Simulation summary

Formula; System; Functional; Remark; Result
Zn at the coincidence interface of Cu(111) with two sheets of graphene; most stable site, one solute atom per 0.66 nm², matched at 12:13 surface cells, rotated by 16.1°, graphene strained by -1.5% and -1.5%; r²SCAN+rVV10; an idealized interface, with no sites tried inside the graphene; "shortest Zn-Cu distance from the solute 2.53 Å; shortest Zn-C distance from the solute 3.22 Å; Bader charge of the Zn solute 0.21 e; Voronoi volume of the Zn solute 14.7 Å³"
Zn solute atom at the Σ3 (111) symmetric tilt grain boundary about [1-10] in fcc Cu; most favorable segregation site, 1 solute per 0.66 nm²; r²SCAN; -; "shortest Zn-Cu distance from the solute 2.54 Å; Bader charge of the Zn solute 0.24 e; Voronoi volume of the Zn solute 11.6 Å³"